Q: What does r2SCAN meta-GGA give for the (10-10) surface of Ni2Al2Si (space group P-3m1) (no spin)?
A: The work function is 4.9 eV.

Q: What does r2SCAN meta-GGA give for orthorhombic CTa2(111) surface (space group Cmce, No. 64)?
A: The work function is 4.2 eV.

Q: What does r2SCAN meta-GGA give for rhombohedral C2Mo2O2W(11-20) surface (space group R-3m, No. 166)?
A: The work function is 4.7 eV.

Task: estimate the r2SCAN meta-GGA result for the (210) surface of B2 RuGa (space group Pm-3m).
Answer: work function 4.4 eV

Task: estimate the r2SCAN meta-GGA result for monoclinic O9Sc5Sr2(11-1) surface (space group C2/m, No. 12).
Answer: work function 3.0 eV

Q: What does r2SCAN meta-GGA give for the (210) surface of NiBe (space group Pm-3m) (no spin)?
A: The work function is 4.7 eV.

Task: estimate the r2SCAN meta-GGA result for orthorhombic LaNi4Rh(130) surface (space group Cmmm, No. 65).
Answer: work function 3.8 eV

Q: What does r2SCAN meta-GGA give for hexagonal CNb3Si3W2(10-10) surface (space group P6_3/mcm, No. 193)?
A: The work function is 4.8 eV.